First-principles data

TASK predicts that defect complex V_O + 2 H near the heterointerface of an amorphous Al<sub>2</sub>O<sub>3</sub> film on amorphous InGa<sub>3</sub>Zn<sub>2</sub>O<sub>8</sub> (0.4 Å into the a-Al<sub>2</sub>O<sub>3</sub> from interface 2) (remark: one site in one model; one charge is only metastable; includes a wider rearrangement of the stack; the same calculation in HSE06 missed its lab check) has an E<sub>t</sub> − E<sub>v</sub> (+2/+1), a-InGa<sub>3</sub>Zn<sub>2</sub>O<sub>8</sub> of 4.94 eV and an E<sub>t</sub> − E<sub>v</sub> (+1/0), a-InGa<sub>3</sub>Zn<sub>2</sub>O<sub>8</sub> of 0.14 eV.
r²SCAN gives oxygen-vacancy–hydrogen complex near the interface of an amorphous HfO<sub>2</sub> film on amorphous InGa<sub>3</sub>Zn<sub>2</sub>O<sub>8</sub> (1.4 Å into the a-InGa<sub>3</sub>Zn<sub>2</sub>O<sub>8</sub> from interface 1) (remark: one site in one model; a metastable level in HSE06; the glass itself may hold the carrier; the passivant doesn't stay bonded at the defect; includes a wider rearrangement of the stack; the same calculation in HSE06 missed its lab check) an E<sub>t</sub> − E<sub>v</sub> (+2/+1), a-InGa<sub>3</sub>Zn<sub>2</sub>O<sub>8</sub> of 1.45 eV.